Crystal; Case; Method; Remark; Result
H loss from adsorbed CH3CH2OH to give CH2CH2OH* and H* on Rh(111) after preadsorption of 1.9 C5H5 per nm²; 1.57 nm² cell; RPBE//rev-vdW-DF2; the reactant is unbound in this method, so this means little; activation barrier from the adsorbed reactant 1.03 eV
Cu(CH3NC(CH3)NCH2)(ads) → Cu(ads) + CH3NC(CH3)NCH2(ads) on η2-CuAl(001) (mixed Al/Cu termination, cell axes ordered b < c < a); -; optB88-vdW//rev-vdW-DF2; the same calculation in rev-vdW-DF2 missed its lab check; activation barrier from the adsorbed reactant 0.54 eV
the reaction Hf(NH2)Br3* → Hf(HBr)(NH)Br2* on Hf/N-terminated HfN(100); -; optB88-vdW//rev-vdW-DF2; the same calculation in rev-vdW-DF2 missed its lab check; activation barrier from the adsorbed reactant 3.07 eV
the reaction Al(C2H5)Cl2* → Al(C2H5)Cl* + Cl* on Al-terminated D023-ZrAl3(110); -; r²SCAN+rVV10//rev-vdW-DF2; the same calculation in rev-vdW-DF2 missed its lab check; "activation barrier from the adsorbed reactant 0.16 eV; energy of the transition state relative to the gas-phase reactant -1.96 eV"
the reaction CHCHO* → HCO* + CH* on Ir(100); -; optB88-vdW//rev-vdW-DF2; the same calculation in rev-vdW-DF2 missed its lab check; activation barrier from the adsorbed reactant 1.01 eV
reaction Co(acac)3* → Co(CH3C(O)CHC(CH2)O)(acac)2* + H* on Co/Si-terminated CoSi(100) precovered with 3.8 I per nm²; 1.56 nm² cell, acac: acetylacetonate; optB88-vdW//rev-vdW-DF2; "the same calculation in rev-vdW-DF2 missed its lab check on clean surfaces' barriers; the search may have missed a lower arrangement of the layer"; "activation barrier from the adsorbed reactant 1.34 eV; energy of the transition state less that on the clean surface, both relative to the gas 1.19 eV"
reaction SiO* → O* + Si* on Si-terminated Mo3Si(110) precovered with 11.8 O per nm²; 1.35 nm² cell; optB88-vdW//rev-vdW-DF2; "the same calculation in rev-vdW-DF2 missed its lab check on clean surfaces' barriers; the surface itself rearranges; the layer rearranges into a higher form than its reference, and a lower one may exist; the layer has a lower arrangement that the search missed; the barrier may be too high, as the path starts above the reactants' lowest state; the saddle has no imaginary mode on a rigid slab"; activation barrier from the adsorbed reactant 1.43 eV
Mo(CH2CHCH2)4* → Mo(CH2CHCH2)3* + CH2CHCH2* on NH-precovered Mo(110) (9.1 NH/nm²); 1.75 nm² cell; RPBE//rev-vdW-DF2; "the layer rearranges into a higher form than its reference, and a lower one may exist; the layer has a lower arrangement that the search missed; the reactant is unbound in this method, so this means little"; activation barrier from the adsorbed reactant 0.74 eV
the reaction CH2CHCH* → CHCHCH* + H* on Al-terminated Ni2Al3(10-11); -; r²SCAN+rVV10//rev-vdW-DF2; the same calculation in rev-vdW-DF2 missed its lab check; activation barrier from the adsorbed reactant 1.26 eV
dissociation of RuO(chd)* into RuO* and chd* on Ru(0001); chd: 1,3-cyclohexadiene; RPBE//rev-vdW-DF2; "an adsorbate's ring lies on the surface, and has nearly left its metal; the barrier may be too low, as DFT didn't follow the whole path"; activation barrier from the adsorbed reactant 1.02 eV
C2H6* dissociation to C2H5* + H* at the (110) surface of tungsten; -; optB88-vdW//rev-vdW-DF2; the same calculation in rev-vdW-DF2 missed its lab check; "activation barrier from the adsorbed reactant 0.71 eV; energy of the transition state relative to the gas-phase reactant 0.42 eV"
the reaction Ru(C6H6)(chd)* → Ru(cyclo[CH2CHCHCHCHCH])(C6H6)* + H* on Al-terminated RuAl(100) precovered with 6.2 CH3 per nm²; 1.61 nm² cell, chd: 1,3-cyclohexadiene; rev-vdW-DF2; this method missed its lab check on clean surfaces' barriers; "activation barrier from the adsorbed reactant 0.88 eV; energy of the transition state less that on the clean surface, both relative to the gas -0.03 eV"
loss of one Cl atom from adsorbed SiH2Cl2 to the Co/Si-terminated CoSi2(110) surface, leaving SiH2Cl* and Cl*; -; RPBE//rev-vdW-DF2; "it probably has a faster way to split; the reactant is unbound in this method, so this means little"; activation barrier from the adsorbed reactant 0.73 eV
splitting of adsorbed CH2 into adsorbed CH and one hydrogen adatom on the silicon-terminated (210) face of HfSi (axis lengths b < c < a); -; r²SCAN+rVV10//rev-vdW-DF2; the same calculation in rev-vdW-DF2 missed its lab check; activation barrier from the adsorbed reactant 1.06 eV
NHN* dissociation to NH* + N* at the (111) surface of platinum; -; RPBE//rev-vdW-DF2; -; activation barrier from the adsorbed reactant 2.05 eV
reaction Cu(P(CH3)3)(Cp)* → Cu(P(CH3)3)* + (Cp)* on Al-terminated θ-CuAl2(001) precovered with 21.9 Cu per nm²; 1.83 nm² cell; r²SCAN+rVV10//rev-vdW-DF2; "the same calculation in rev-vdW-DF2 missed its lab check on clean surfaces' barriers; an adsorbate's ring lies on the surface, and has nearly left its metal; it may split as it lands; the layer has a lower arrangement that the search missed; the saddle has no imaginary mode on a rigid slab; the layer is metastable"; activation barrier from the adsorbed reactant 0.01 eV